{"compound": "cubic ZnTe (110)/tetragonal Cu2ZnGeS4 (110) stack", "method": "r2SCAN+rVV10 with HSE06 band edges", "valence offset (film less substrate) [eV]": 0.70, "conduction offset (film less substrate) [eV]": 1.07}
{"compound": "trigonal HfS2 (0001)/thortveitite-type Lu2Si2O7 (010) stack", "method": "r2SCAN+rVV10 with HSE06 band edges", "valence offset (film less substrate) [eV]": -0.27, "conduction offset (film less substrate) [eV]": -5.15}
{"compound": "rhombohedral RbTbS2 (10-14)/monoclinic ZnAs2 (010) stack", "method": "r2SCAN+rVV10 with HSE06 band edges", "remark": "4f levels left out", "valence offset (film less substrate) [eV]": -0.03, "conduction offset (film less substrate) [eV]": 2.22}
{"compound": "rhombohedral MgTiO3 (10-14)/cubic SrZrO3 (110) stack", "method": "r2SCAN+rVV10 with HSE06 band edges", "valence offset (film less substrate) [eV]": -0.45, "conduction offset (film less substrate) [eV]": -0.03}
{"compound": "P63mc CdS(11-20) on Pbca HfO2(001)", "method": "r2SCAN+rVV10 with HSE06 band edges", "valence offset (film less substrate) [eV]": 1.96, "conduction offset (film less substrate) [eV]": -1.86}
{"compound": "monoclinic B4C (010)/cubic Si (111) stack", "method": "r2SCAN+rVV10 with HSE06 band edges", "valence offset (film less substrate) [eV]": -0.68, "conduction offset (film less substrate) [eV]": 1.99}
{"compound": "tetragonal InGaP2 (100) [zincblende (110)]/tetragonal AlInP2 (112) [zincblende (110)] stack, lattice match 4", "method": "r2SCAN+rVV10 with HSE06 band edges", "remark": "not checked against measurements", "valence offset (film less substrate) [eV]": 0.30, "conduction offset (film less substrate) [eV]": -0.10}
{"compound": "cubic ScNiSb (110)/orthorhombic GeS (001) stack", "method": "r2SCAN+rVV10 with HSE06 band edges", "valence offset (film less substrate) [eV]": 0.48, "conduction offset (film less substrate) [eV]": -0.85}